| compound | case | functional | remark | quadrupole coupling C_Q of ¹¹⁵In [MHz] |
|---|---|---|---|---|
| amorphous InGaZnO4 of low density (5.24 g/cm³) | In atom (bonded to 5 O; 3.80 Å from the defect) at interstitial H (charge -1; as H on metal; nearest metals In at 1.8 Å, In at 1.9 Å, Zn at 2.8 Å, Zn at 3.0 Å and Zn at 3.3 Å) | LAK on r²SCAN geometries | such values missed their lab check, which had only other elements; a learned potential made the glass; usually not the lowest form at this charge; includes a lasting rearrangement of the glass; the sign means little, as η is near 1 | -241 |